First-principles data

PET-OMAD-S (machine-learned potential) gives β-WP2(010) surface (d_slab = 16.8 Å) a surface energy of 1.4 J/m2. PET-MAD-S 1.6 (machine-learned potential) predicts that a neutral Ga antisite on the Sb site (site 5 of 5) in triclinic Ga6PSb5 (space group P1) (24-atom supercell, elemental reference states) has a formation energy of 1.2 eV. GGA-PBE predicts that rhombohedral KTiS2(11-20) surface (space group R-3m) (d_slab = 3.7 Å) has a net magnetic moment of 0.2 μB/atom. MACE-MPA-0 (machine-learned potential) predicts that orthorhombic NiCoIrSi6 (space group Imm2) has a volume of 14 Å³/atom. GGA-PBE gives a Mn-on-Ti substitution in orthorhombic HfTiC2 (space group Pmmn) (1/8 substitution) (remark: doubtful: a missing or small moment may come from starting with too little spin, or none) a lattice constant a of 3.171 Å, a lattice constant b of 4.508 Å, a lattice constant c of 6.324 Å, a mean distance from the doped site to its 6 nearest neighbours of 2.194 Å and a change in volume per atom of -1.039 %. GGA-PBEsol predicts that a Pb-on-Tl substitution in tetragonal Pt5TlSi (space group P4/mmm) (1 in every 4, with +2.25% equibiaxial strain parallel to (001) in the ordered crystal's frame) has a substitution energy of -0.4 eV. PET-OMat-S (machine-learned potential) gives the (11-20) surface of MgZnO2 (space group P3m1) (6.5 Å film) a surface energy of 1.1 J/m2. revPBE gives monoclinic Cs4TeSe5 (space group Cm) (remark: doubtful: it includes the strain energy of another functional's geometry) an energy of mixing from Cs2Te3 and Cs2Se3 in the Cc structure of -20.18 meV/atom. DFT-LDA predicts that tetragonal RhNiAl2 (space group P4/mmm) has a density of states within about 0.2 eV of the Fermi level of 0.413 states/eV per atom and a mean Fermi velocity of 4.864 10⁵ m/s. PBE+D3(BJ) gives CdMgBr2I2 (space group Pmm2) a lattice constant a of 4.223 Å, a lattice constant b of 4.232 Å and a lattice constant c of 12.01 Å. r²SCAN+D3(BJ) gives an I-on-Te substitution (9-fold site) in trigonal TaW3S6Te2 (space group P3m1) (1/6 substitution) a substitution energy of -0.4 eV. GGA-PBEsol predicts that trigonal NiCuAl(11-20) surface (space group P3m1) (d_slab = 6.6 Å) has a mean distance to the nearest neighbour of 2.391 Å, a distance between the film's outermost nuclei of 5.718 Å and a shortest distance between two atoms of 2.311 Å.